Task: estimate the r²SCAN+rVV10 result for the Co monomer on Cu(100) with a quarter of the first-layer atoms replaced by Ga (remark: this method missed its lab check on metal adatoms; the added element's arrangement is assumed).
Answer: adsorption energy from the free atom (negative if bound) -3.398 eV

Q: What does r²SCAN-D4//ωB97X-D3(BJ) give for the product complex of the gas-phase oxygen transfer IrCl(CO)2 + N2O → IrOCl(CO)2 + N2 (total electron spin 0) (remark: not checked against measurements; strong spin-orbit coupling is left out)?
A: The enthalpy at 298 K relative to the separated reactants is -52.5 kJ/mol.

Q: What does r²SCAN-D4/SMD//B3LYP-D4 give for the aqueous cleavage of the Si-N bond of Si(NHSiH3)2(OH)-NHSiH3 (a cluster model of silicon nitride) by H3PO4 with H3O⁺ (3 further explicit waters, etchant at 1 mol/L, its parts already together, associative path) (remark: this method missed its lab check)?
A: The Gibbs energy of the reactant complex relative to the separated reactants (25 °C) is 18.5 kJ/mol, the Gibbs energy of the first transition state relative to the separated reactants (Si-O forms, 25 °C) is 49.9 kJ/mol, the Gibbs energy of the first intermediate relative to the separated reactants (adduct, 25 °C) is 17.9 kJ/mol, the Gibbs energy of the second intermediate relative to the separated reactants (adduct, 25 °C) is -3.5 kJ/mol, the Gibbs energy of the second transition state relative to the separated reactants (H transfer, 25 °C) is 5.9 kJ/mol and the Gibbs energy of the third intermediate relative to the separated reactants (adduct, 25 °C) is -0.8 kJ/mol.

Q: What does rev-vdW-DF2//r²SCAN+rVV10 give for the removal of one surface atom as NiO(g) on (010)-oriented NiSi (Pnma axes, b shortest) with 3.5 oxygen atoms per square nanometer adsorbed on its previously bare surface (in-plane supercell area: 1.13 nm2) (remark: not checked against measurements; a rebuilt layer, which a real surface needn't reach; an upper bound; the starting surface has a lower form)?
A: The removal energy (at the easiest site found, with any ligands taken from the surface) is 7.86 eV.

Q: What does GGA-PBEsol give for Nb replacing Al in amorphous Al2O3 between ruthenium (0001) electrodes (2.1 Å from the outermost atomic plane of the electrode at interface 1, coordinated by 3 O and 2 Ru, 10.5×10¹³ cm⁻²) (remark: one site in one model)?
A: The number of Bader electrons that the electrode gains from the defect is 0.15 and the Bader charge of the Nb atom is 1.81 e.

Task: estimate the r2SCAN meta-GGA result for a Zn atom (bonded to 5 O; 3.51 Å from the defect) at interstitial H (charge +1; as a hydroxyl; nearest metals Ga at 2.4 Å, Ga at 2.5 Å, In at 2.6 Å, Ga at 2.7 Å and In at 3.0 Å) in amorphous 1:2:1 indium-gallium-zinc oxide (remark: not checked against measurements; a learned potential made the glass; without the cell's charged background, about 0.2 eV higher per unit of positive charge; with the core hole its sign may differ).
Answer: initial-state Zn 1s binding-energy shift (relative to its element's mean in the defect-free film) -0.10 eV and initial-state Zn 1s binding-energy shift (relative to the same atom without the defect) 0.05 eV

Q: What does RPBE//rev-vdW-DF2 give for the surface reaction Ti(N(CH3)2)2(NH3)Cl2* -> Ti(N(CH3)2)2(NH2)Cl2* + H* on TiN(100) exposing both N and Ti in the top layer?
A: The activation barrier from the adsorbed reactant is 1.42 eV.

Task: estimate the DFT-LDA result for rutile TiO2 with 2 Ti replaced by Sc and 1 oxygen vacancy in a supercell of 8 formula units (lowest arrangement found, (110) film clamped to the lattice of IrO2, space group Imm2, the ideal rutile cell's axes a ≤ b) (remark: not checked against measurements; for one orientation of the dopants; the film keeps a shear from its dopants' order; undoped rutile TiO2 comes out much too soft; includes local shifts around the defects).
Answer: ionic polarization from formal charges 10.1 μC/cm²

Task: estimate the GGA-PBEsol result for the band of the O-H stretch of weakly hydrogen-bonded OH bonded to Si (one mode per cell) at the reacting site before the step O-SiMe3* + ZrCp(NMe2)3 → O-Zr(C5H5)(NMe2)2* + SiMe3(NMe2) (earlier: SiMe3(NMe2) binds at O-H and loses NMe2 as HNMe2) on α-cristobalite SiO2(101) with 4.9 single silanols per nm² (1.6 nm² cell) (remark: such values missed their lab check in r2SCAN+rVV10).
Answer: harmonic wavenumber 3491 cm-1

Task: estimate the r²SCAN+rVV10 result for the reaction Si-O + HF → Si-F + H-O of one molecule with one Si-O bond in glassy Na2Si2O5 (at one 1.57 Å bond chosen for a low-energy saddle point, where the Si under attack has 4 O neighbours and the leaving O has 1 Si and 3 Na, its other bonds lying at 99°, 101° and 116° to this one) (remark: a learned potential made the glass; other bonds change too; the molecule falls apart with no barrier; the attacked bond doesn't fully break).
Answer: zero-point correction to the reaction energy (from the free gas and the empty glass) 0.07 eV

Task: estimate the detailed balance with unit sticking on optB88-vdW//rev-vdW-DF2 result for adsorbed CH3CH2CH3 on Ir(100) (remark: the same calculation in rev-vdW-DF2 missed its lab check on binding energies).
Answer: log10 of the desorption rate constant in s⁻¹ (200 °C) 9.9, log10 of the desorption rate constant in s⁻¹ (300 °C) 10.8 and log10 of the desorption rate constant in s⁻¹ (400 °C) 11.4

Task: estimate the LAK ΔSCF on r²SCAN geometries result for an In atom (with a share of the trapped electrons; neighbours O at 2.12, 2.22 and 2.26 Å; nearest metal Zn at 3.05 Å; 1.47 Å from the defect) at an O vacancy with one H 2.8 Å away (charge -1; as H on metal; the missing O was bonded to 2 In, 1 Ga and 1 Zn; the metals nearest to the vacant site are In at 1.5 Å, In at 2.1 Å, Zn at 2.2 Å, Ga at 2.2 Å and Ga at 3.4 Å) in amorphous 3:1:2 indium-gallium-zinc oxide (remark: not checked against measurements; a learned potential made the glass; metals trap two of the electrons, and in HSE06 such forms are almost never as stable as charge +1; without the cell's charged background, about 0.2 eV higher per unit of positive charge).
Answer: core-level In 3d binding-energy shift (relative to its element's mean in the defect-free film) -0.12 eV

Task: estimate the r²SCAN+rVV10 result for a slab model of the orthorhombic Pca21 HfO2 (101) surface (free-standing, 8 cation layers) (polar axis ∥ c, surface O-to-F exchange (2 F per O) at a coverage of 2 exchanged O per 36 Å² on each face) (remark: not checked against measurements; the bare film is only metastable; it may have no barrier to the lower form; only metastable).
Answer: change in ionisation energy from the bare film (from the bulk band edge, mean of both faces) 2.42 eV

Q: What does LC-ωPBE-D3(BJ)/SMD//B3LYP-D4 give for the reaction Si(OSiH3)2(OH)-OH + HO2⁻ (aq, Si-O cleavage, anion O-O bond kept, SiO2 cluster model) (3 added explicit waters, c(etchant) = 1 mol/L, along the associative path) (remark: this method missed its lab check)?
A: The Gibbs energy barrier at 25 °C (largest rise from the reactants or any minimum reached first) is 69.6 kJ/mol and the log10 of the Eyring rate per bond in s⁻¹ (25 °C, 1 mol/L of etchant) is 0.6.

Task: estimate the PBEsol on rescaled r²SCAN geometries result for a freestanding 0.47-nm-diameter nanowire oriented along the [100] direction of orthorhombic dinickel silicide (Pnma, No. 62) (modeled as a periodic Ni5Si3 cell of 8 atoms) (remark: this method missed its lab check on elements' work functions).
Answer: work function 4.70 eV

Q: What does r2SCAN meta-GGA give for a Ga atom (bonded to 5 O; 3.84 Å from the defect) at an O vacancy holding one H (charge +1; as H on metal; the missing O was bonded to 1 In, 2 Ga and 1 Zn; nearest metals Ga at 1.8 Å, In at 2.3 Å, Ga at 2.8 Å, Zn at 2.9 Å and Zn at 3.2 Å) in amorphous In-Ga-Zn oxide (In:Ga:Zn = 1:4:1) (remark: such values missed their lab check; a learned potential made the glass)?
A: The quadrupole coupling C_Q of ⁷¹Ga is -21.3 MHz and the field-gradient asymmetry η is 0.72.